We ran DFT-r2SCAN on TiNbGa2 [Amm2] and found that its colour CIELAB (L*) is 75, its colour CIELAB (a*) is 2, its colour CIELAB (b*) is 2 and its colour CIELAB (C*) is 3.
We ran r2SCAN+rVV10 on triclinic KNpSn2Cl8 [P-1, no. 2] and found that its magnetisation is 0.13 T.